Calculated properties

formula & space group & case & theory & remark & result \\
\hline
WSi$_2$ & I4/mmm & $\mathrm{Co_{W}}$ center & PBEsol on r2SCAN geometries & not checked against measurements; may not be converged with the cell's size; the lone guest isn't fully relaxed & defect formation energy of dissolved Co, chemical potentials fixed by bulk Co and bulk W 1.53 eV \\
one Co interstitial in hydrogenated amorphous silicon carbide, a-SiC:H, at 42% H & - & q = 0, average of the lowest-energy sites of the cells & HSE06 on r2SCAN geometries & not checked against measurements; the glass is a bond-switching model; the glass settled further in some cells & solution energy (atomic Co reference) -1.79 eV \\
amorphous SiO2 of low density & - & one CO2 molecule, at one cell's lowest site, centred 3.04 Å from the nearest atom of the undisturbed glass, closest contact O to O 2.95 Å & rev-vdW-DF2 on r2SCAN+rVV10 geometries & not checked against measurements; the glass is a bond-switching model & incorporation energy E$_{inc}$ (free-gas reference, negative means bound) -0.35 eV \\
one Rh interstitial in hydrogenated amorphous silicon carbide, a-SiC:H, at 42% H & - & +1 charge state, Fermi level at the middle of the gap, averaged over supercells using the most stable site in each & DD-PBE0 on r2SCAN geometries & not checked against measurements; the glass is a bond-switching model & solution energy (atomic Rh reference) -3.39 eV \\
sodium interstitial in amorphous Ta$_{75}$Si$_{25}$ & - & relaxed from the largest voids, site-averaged & r2SCAN meta-GGA & not checked against measurements; a learned potential made the glass & heat of solution relative to bulk Na 4.15 eV \\
TiSi & Pnma & F trapped at a vacancy of Ti, F next to 3 Ti and 3 Si, including the vacancy's formation, F taken from HF with release of H2, removed Ti referred to the pure element & RPBE on rescaled r2SCAN geometries & not checked against measurements & energy of solution ΔE$_{sol}$ (ZPE not included) 4.31 eV; impurity solution energy after r2SCAN zero-point correction 4.25 eV \\
NiAl & Pm$\bar{3}$m & $\mathrm{Li_{Ni}}$ center & PBEsol on r2SCAN geometries & not checked against measurements & defect formation energy of dissolved Li, chemical potentials fixed by bulk Li and bulk Ni 0.95 eV \\
ZrC & Fm-3m & Cu on C's site, rich limits set by the pure elements or spontaneous vacancies, ignoring other compounds & r2SCAN meta-GGA & not checked against measurements & solution energy of Cu under Zr-rich conditions, relative to bulk Cu 1.94 eV; solution energy of Cu under C-rich conditions, relative to bulk Cu 3.08 eV \\
TiN & Fm$\bar{3}$m & fluorine trapped by the nitrogen vacancy, F coordinated by 6 Ti and 12 N, vacancy formation energy included, F from HF releasing H$_2$, removed N referenced to elemental N & r2SCAN meta-GGA & not checked against measurements & energy of solution ΔE$_{sol}$ (ZPE not included) 2.53 eV; zero-point-corrected energy of solution ΔE$_{sol}$ 2.46 eV \\
Rh & Fm$\bar{3}$m & $\mathrm{N_{i}}$ center, energetically preferred site, N with 6 neighboring Rh, referenced to N$_2$ gas & PBEsol on rescaled r2SCAN geometries & the same calculation in r2SCAN missed its lab check on heats of solution & energy of solution ΔE$_{sol}$ (ZPE not included) 1.54 eV; impurity solution energy after r2SCAN zero-point correction 1.55 eV \\
Ir & Fm$\bar{3}$m & $\mathrm{Ti_{Ir}}$ center & RPBE on r2SCAN geometries & not checked against measurements & heat of solution of Ti from bulk titanium -2.73 eV \\
Mo & Im$\bar{3}$m & $\mathrm{Ti_{Mo}}$ center & optB86b-vdW on r2SCAN geometries & not checked against measurements & heat of solution of Ti from bulk titanium -0.91 eV \\
HfB$_2$ & P6/mmm & $\mathrm{Cu_{i}}$ center & PBEsol on r2SCAN geometries & not checked against measurements; may not be converged with the cell's size; it pushes an atom of B off its site & heat of solution of Cu from bulk copper 7.40 eV \\
Ti$_2$CN & I4$_1$/amd & $\mathrm{Cu_{C}}$ center, chemically ordered alloy & r2SCAN meta-GGA & not checked against measurements & solution energy of Cu relative to bulk Cu and diamond 4.40 eV \\
Pd$_2$Si & P$\bar{6}$2m & $\mathrm{F_{i}}$ center, energetically preferred site, F with 1 neighboring Si, referenced to F$_2$ gas & PBEsol on rescaled r2SCAN geometries & not checked against measurements & energy of solution ΔE$_{sol}$ (ZPE not included) -0.68 eV; impurity solution energy after r2SCAN zero-point correction -0.66 eV \\
hydrogenated a-SiCN containing 21 atom % H (Si$_{46}$N$_{32}$C$_{26}$H$_{28}$ supercell) & - & one Ar atom, lowest-energy solute site in one amorphous cell, centred 2.54 Å from the nearest atom of the solute-free host, minimum solute–host separation r(Ar–H) = 2.57 Å & PBE0-D3(BJ) on r2SCAN+rVV10 geometries & not checked against measurements; the glass is a bond-switching model & incorporation energy E$_{inc}$ (free-gas reference, negative means bound) -0.27 eV \\